{"formula": "low-pressure Mg3BN3", "case": "Mg-site Fe (Fe_Mg) (4-fold site), 1-in-18 replacement", "xc": "HSE", "theoretical largest energy gap near the Fermi level [eV]": 1.377, "theoretical highest occupied to lowest unoccupied eigenvalue gap [eV]": 1.038, "total magnetic moment per cell [μ_B]": 4, "largest atomic spin magnetic moment [μ_B]": 3.512}
{"formula": "Cs2TlCl5", "sg": "I4mm", "case": "neutral Tl vacancy, 32-atom cell", "xc": "r2SCAN+rVV10", "theoretical largest energy gap near the Fermi level [eV]": 1.188, "theoretical highest occupied to lowest unoccupied eigenvalue gap [eV]": 0.887}
{"formula": "monoclinic Ga3InAs4", "sg": "Pm, No. 6", "measured": "In0.25Ga0.75As (alloy, F-43m): band gap = 1.18 eV (film, strained on GaAs, optical measurement)", "xc": "r2SCAN+D3(BJ)", "theoretical largest energy gap near the Fermi level [eV]": 0.527, "theoretical highest occupied to lowest unoccupied eigenvalue gap [eV]": 0.527}
{"formula": "tetragonal Sr2H2BrI", "sg": "P4mm, No. 99", "case": "I-site Te (Te_I), 1-in-8 replacement", "xc": "GW (G0W0@r2SCAN)", "theoretical largest energy gap near the Fermi level [eV]": 2.994, "theoretical highest occupied to lowest unoccupied eigenvalue gap [eV]": 2.018}
{"formula": "tetragonal InSc2N3", "sg": "P4/mmm, No. 123", "xc": "HSE", "theoretical largest energy gap near the Fermi level [eV]": 1.291, "theoretical highest occupied to lowest unoccupied eigenvalue gap [eV]": 1.291}
{"formula": "ZnIn2S4", "case": "sheet", "xc": "HSE12s", "remark": "doubtful", "theoretical largest energy gap near the Fermi level [eV]": 0.325}
{"formula": "chalcopyrite InAgS2", "case": "In-site Se (Se_In), 1-in-8 replacement", "measured": "undoped InAgS2 (chalcopyrite, I-42d): band gap = 1.9 eV (direct, at unspecified low temperature, electroreflectance)", "xc": "HSE", "remark": "doubtful: a hybrid seldom loses a moment, so this one has probably kept a false state from its start", "theoretical largest energy gap near the Fermi level [eV]": 1.115, "theoretical highest occupied to lowest unoccupied eigenvalue gap [eV]": 0.000, "total magnetic moment per cell [μ_B]": 0.000, "largest atomic spin magnetic moment [μ_B]": 0.000}
{"formula": "orthorhombic Sn2PO4Cl", "sg": "Ama2, No. 40", "case": "O-site S (S_O) (site 3 of 3), 1-in-24 replacement", "xc": "HSE", "theoretical largest energy gap near the Fermi level [eV]": 3.894, "theoretical highest occupied to lowest unoccupied eigenvalue gap [eV]": 3.894}
{"formula": "tetragonal BaO2", "sg": "I4/mmm, No. 139", "xc": "DD-RSH-CAM", "theoretical largest energy gap near the Fermi level [eV]": 5.758, "theoretical highest occupied to lowest unoccupied eigenvalue gap [eV]": 5.758}
{"formula": "monoclinic PtK2As2", "sg": "C2/c, No. 15", "case": "neutral As interstitial (As_i), cell size N_atoms = 30", "xc": "PBE0", "remark": "doubtful: a hybrid seldom loses a moment, so this one has probably kept a false state from its start", "theoretical largest energy gap near the Fermi level [eV]": 1.034, "theoretical highest occupied to lowest unoccupied eigenvalue gap [eV]": 0.000, "total magnetic moment per cell [μ_B]": 0.000, "largest atomic spin magnetic moment [μ_B]": 0.000}
{"formula": "rhombohedral RuK4N6O12", "sg": "R-3, No. 148", "case": "neutral Ru interstitial (Ru_i), cell size N_atoms = 46", "xc": "HSE", "theoretical largest energy gap near the Fermi level [eV]": 2.252, "theoretical highest occupied to lowest unoccupied eigenvalue gap [eV]": 2.252}
{"formula": "trigonal Cd2SeTe", "sg": "P3m1, No. 156", "xc": "RS-DDH", "theoretical largest energy gap near the Fermi level [eV]": 1.141, "theoretical highest occupied to lowest unoccupied eigenvalue gap [eV]": 1.141}